Simulation summary

When Na2SnGeCl6 in R3 is calculated with r²SCAN+rVV10, the tin electric field gradient (Vzz) is -13.5 ×10²¹ V/m², the asymmetry parameter η of the Sn EFG tensor is 0.00, the germanium electric field gradient (Vzz) is -7.53 ×10²¹ V/m², the asymmetry parameter η of the Ge EFG tensor is 0.00, the magnitude of the Ge quadrupole coupling constant is 35.7 MHz and the highest Ge NQR frequency is 5.95 MHz. We ran DFT (r2SCAN) on Pd4GeAs in #62 and found that its germanium electric field gradient (Vzz) is 1.75 ×10²¹ V/m², its asymmetry parameter η of the Ge EFG tensor is 0.73, its magnitude of the Ge quadrupole coupling constant is 8.31 MHz, its highest Ge NQR frequency is 1.32 MHz, its arsenic electric field gradient (Vzz) is -6.21 ×10²¹ V/m² and its asymmetry parameter η of the As EFG tensor is 0.89. We ran r²SCAN+rVV10 on the rubidium iron selenide Rb2FeSe2 in #72 and found that its rubidium electric field gradient (Vzz) is -2.44 ×10²¹ V/m², its asymmetry parameter η of the Rb EFG tensor is 0.03, its magnitude of the Rb quadrupole coupling constant is 7.87 MHz, its highest Rb NQR frequency is 3.94 MHz, its iron electric field gradient (Vzz) is -1.16 ×10²¹ V/m² and its asymmetry parameter η of the Fe EFG tensor is 0.20. When Y8IrIn2 in C2/m is calculated with DFT (r2SCAN), the indium electric field gradient (Vzz) is 8.16 ×10²¹ V/m², the asymmetry parameter η of the In EFG tensor is 0.19, the magnitude of the In quadrupole coupling constant is 152 MHz and the highest In NQR frequency is 25.3 MHz. We ran DFT (r2SCAN) on the niobium gallium carbide Nb3Ga2C in #213 and found that its niobium electric field gradient (Vzz) is -17.4 ×10²¹ V/m², its asymmetry parameter η of the Nb EFG tensor is 0.79, its magnitude of the Nb quadrupole coupling constant is 135 MHz, its highest Nb NQR frequency is 21.3 MHz, its gallium electric field gradient (Vzz) is -5.33 ×10²¹ V/m² and its asymmetry parameter η of the Ga EFG tensor is 0.00. We ran DFT (r2SCAN) on ScMgIn2 in P4/mmm and found that its scandium electric field gradient (Vzz) is -0.39 ×10²¹ V/m², its asymmetry parameter η of the Sc EFG tensor is 0.00, its magnitude of the Sc quadrupole coupling constant is 2.07 MHz, its highest Sc NQR frequency is 0.443 MHz, its magnesium electric field gradient (Vzz) is 0.69 ×10²¹ V/m² and its asymmetry parameter η of the Mg EFG tensor is 0.00. We ran r²SCAN+rVV10 on C12H2F8N2S4 in #14 and found that its hydrogen electric field gradient (Vzz) is 3.28 ×10²¹ V/m², its asymmetry parameter η of the H EFG tensor is 0.19, its magnitude of the H quadrupole coupling constant is 0.227 MHz, its highest H NQR frequency is 0.181 MHz, its nitrogen electric field gradient (Vzz) is -9.74 ×10²¹ V/m² and its asymmetry parameter η of the N EFG tensor is 0.43. We ran DFT (r2SCAN) on RaMgSi in P4/nmm and found that its silicon electric field gradient (Vzz) is 0.89 ×10²¹ V/m² and its asymmetry parameter η of the Si EFG tensor is 0.00. When the strontium rhodium palladium antimonide SrRhPdSb2 in #129 is calculated with DFT (r2SCAN), the strontium electric field gradient (Vzz) is 0.83 ×10²¹ V/m², the asymmetry parameter η of the Sr EFG tensor is 0.00, the magnitude of the Sr quadrupole coupling constant is 6.14 MHz, the highest Sr NQR frequency is 1.02 MHz, the rhodium electric field gradient (Vzz) is -3.42 ×10²¹ V/m² and the asymmetry parameter η of the Rh EFG tensor is 0.00. We ran r²SCAN+U+rVV10 on Cu3NiBr8 in C2/m and found that its nickel electric field gradient (Vzz) is 7.54 ×10²¹ V/m², its asymmetry parameter η of the Ni EFG tensor is 0.06, its magnitude of the Ni quadrupole coupling constant is 29.5 MHz and its highest Ni NQR frequency is 14.8 MHz. When the cesium gallium iodide Cs4GaI5 in #79 is calculated with r²SCAN+rVV10, the cesium electric field gradient (Vzz) is -2.24 ×10²¹ V/m², the asymmetry parameter η of the Cs EFG tensor is 0.87, the magnitude of the Cs quadrupole coupling constant is 0.185 MHz, the highest Cs NQR frequency is 0.036 MHz, the gallium electric field gradient (Vzz) is -3.92 ×10²¹ V/m² and the asymmetry parameter η of the Ga EFG tensor is 0.00. We ran DFT (r2SCAN) on intermetallic Ca2IrPd3Ga4 in #115 and found that its calcium electric field gradient (Vzz) is -0.59 ×10²¹ V/m², its asymmetry parameter η of the Ca EFG tensor is 0.58, its magnitude of the Ca quadrupole coupling constant is 0.584 MHz and its highest Ca NQR frequency is 0.121 MHz.